DFT results

Task: estimate the rev-vdW-DF2 result for a substitutional Mo atom in the top layer of Ru(0001) (remark: this method missed its lab check on pure metals).
Answer: E$_{sub}$ (Mo replacing Ru, solid Mo and Ru as references) -0.31 eV and segregation energy relative to the equivalent site 4.2 Å below the surface (negative if this site is favored) -0.08 eV

Q: What does r²SCAN+rVV10 on rescaled rev-vdW-DF2 geometries give for arsenic substituting for a single rhodium atom 0.5 Å beneath the silicon-terminated (011) surface of RhSi in the MnP structure (lattice parameters b < a < c, As moves off the lattice site on relaxation) (remark: the same calculation in rev-vdW-DF2 missed its lab check on pure metals; metastable, as the impurity lies lower away from the site)?
A: The ΔE for host + AsH$_3$(g) → host with As in place of one Rh + 3/2 H$_2$(g) + Rh(s) is 1.10 eV.

Task: estimate the RPBE on rescaled rev-vdW-DF2 geometries result for one Ta atom replacing one Al atom 2.8 Å under the Al-terminated (100) face of RuAl (remark: the same calculation in rev-vdW-DF2 missed its lab check on pure metals).
Answer: E$_{sub}$ (Ta replacing Al, solid Ta and Al as references) -0.28 eV and segregation energy relative to the equivalent site 5.8 Å below the surface (negative if this site is favored) 0.21 eV

Task: estimate the r²SCAN+rVV10 on rescaled rev-vdW-DF2 geometries result for C in place of one Ti atom 1.0 Å below the Si-terminated C54-TiSi2(111) surface (axes a < b < c, C relaxes off the site) (remark: the same calculation in rev-vdW-DF2 missed its lab check on pure metals; the clean surface is partly reconstructed).
Answer: C-on-Ti formation energy E$_{form}$ (chemical potentials: gas-phase CH$_4$ − 2 H$_2$ for C, elemental solid for Ti) 4.58 eV

Q: What does rev-vdW-DF2 give for one Zn-for-Si substitution 4.4 Å deep in tetragonal MoSi$_2$(112) with Si termination (remark: this method missed its lab check on pure metals)?
A: The E$_{sub}$ (Zn replacing Si, solid Zn and Si as references) is 1.18 eV.

Q: What does r²SCAN+rVV10 on rescaled rev-vdW-DF2 geometries give for a substitutional Ru atom in the top layer of Rh(110) (remark: the same calculation in rev-vdW-DF2 missed its lab check on pure metals)?
A: The E$_{sub}$ (Ru replacing Rh, solid Ru and Rh as references) is 0.40 eV and the segregation energy relative to the equivalent site 5.2 Å below the surface (negative if this site is favored) is 0.36 eV.

Task: estimate the rev-vdW-DF2 result for one In atom replacing one Si atom 0.4 Å under the Si-terminated (10$\bar{1}$2) face of TaSi$_2$ (remark: this method missed its lab check on pure metals).
Answer: ΔE for host + InH$_3$(g) → host with In in place of one Si + 3/2 H$_2$(g) + Si(s) -1.92 eV and segregation energy relative to the equivalent site 4.2 Å below the surface (negative if this site is favored) -1.77 eV

Q: What does BEEF-vdW on rescaled rev-vdW-DF2 geometries give for Al/Ni-terminated NiAl(110) with one Ni atom 2.1 Å below the surface replaced by Ir (remark: the same calculation in rev-vdW-DF2 missed its lab check on pure metals)?
A: The reaction energy for substituting Ir for Ni, consuming solid Ir and forming ferromagnetic solid Ni is -0.42 eV and the segregation energy relative to the equivalent site 4.2 Å below the surface (negative if this site is favored) is 0.00 eV.

Task: estimate the BEEF-vdW on rescaled rev-vdW-DF2 geometries result for I in place of one Si atom in the top plane of the Co/Si-terminated CoSi2(110) surface (I relaxes off the site) (remark: the same calculation in rev-vdW-DF2 missed its lab check on pure metals).
Answer: I_Si defect formation energy with chemical potentials fixed by gas-phase HI minus ½ H$_2$ for I and the elemental solid for Si -0.40 eV and segregation energy relative to the equivalent site 3.8 Å below the surface (negative if this site is favored) -4.07 eV

Task: estimate the RPBE on rescaled rev-vdW-DF2 geometries result for one Cl-for-Si substitution 4.4 Å deep in tetragonal WSi$_2$(112) with Si termination (remark: the same calculation in rev-vdW-DF2 missed its lab check on pure metals).
Answer: Cl_Si defect formation energy with chemical potentials fixed by gas-phase HCl minus ½ H$_2$ for Cl and the elemental solid for Si 4.55 eV

Q: What does rev-vdW-DF2 give for substitutional P at the Ni site 0.1 Å below the Ni/Si-terminated NiSi(010) surface (lattice parameters b < a < c, P moves off the lattice site on relaxation) (remark: this method missed its lab check on pure metals; metastable, as a structure with a displaced host atom lies lower)?
A: The substitution energy of P for Ni (P referenced to gas-phase PH$_3$ minus 3/2 H$_2$, Ni to ferromagnetic bulk Ni) is -0.04 eV and the segregation energy relative to the equivalent site 5.0 Å below the surface (negative if this site is favored) is -2.64 eV.

Task: estimate the RPBE on rescaled rev-vdW-DF2 geometries result for a single carbon solute atom on a substitutional site 2.1 Å below the (110) surface of molybdenum (carbon relaxes away from the ideal site) (remark: the same calculation in rev-vdW-DF2 missed its lab check on pure metals; a host atom moved far off its site).
Answer: C-on-Mo formation energy E$_{form}$ (chemical potentials: gas-phase CH$_4$ − 2 H$_2$ for C, elemental solid for Mo) 3.45 eV and segregation energy relative to the equivalent site 4.4 Å below the surface (negative if this site is favored) -0.51 eV

Task: estimate the r²SCAN+rVV10 on rescaled rev-vdW-DF2 geometries result for Ir in place of one Al atom 4.9 Å below the Al/Sc-terminated Al3Sc(111) surface (remark: the same calculation in rev-vdW-DF2 missed its lab check on pure metals).
Answer: E$_{sub}$ (Ir replacing Al, solid Ir and Al as references) -1.05 eV

Task: estimate the RPBE on rescaled rev-vdW-DF2 geometries result for a single arsenic solute atom on a substitutional site 4.4 Å below the (111) surface of iridium (remark: the same calculation in rev-vdW-DF2 missed its lab check on pure metals).
Answer: ΔE for host + AsH$_3$(g) → host with As in place of one Ir + 3/2 H$_2$(g) + Ir(s) 1.19 eV

Q: What does BEEF-vdW on rescaled rev-vdW-DF2 geometries give for I in place of one Cu atom in the top plane of the Cu(100) surface (I relaxes off the site) (remark: the same calculation in rev-vdW-DF2 missed its lab check on pure metals; metastable, as the impurity lies lower away from the site)?
A: The I_Cu defect formation energy with chemical potentials fixed by gas-phase HI minus ½ H$_2$ for I and the elemental solid for Cu is -1.20 eV and the segregation energy relative to the equivalent site 5.4 Å below the surface (negative if this site is favored) is -3.48 eV.

Task: estimate the BEEF-vdW on rescaled rev-vdW-DF2 geometries result for substitutional I at a top-layer Si site of the Si-terminated Mo$_3$Si(110) surface (remark: the same calculation in rev-vdW-DF2 missed its lab check on pure metals).
Answer: I_Si defect formation energy with chemical potentials fixed by gas-phase HI minus ½ H$_2$ for I and the elemental solid for Si -0.07 eV and segregation energy relative to the equivalent site 3.2 Å below the surface (negative if this site is favored) -5.02 eV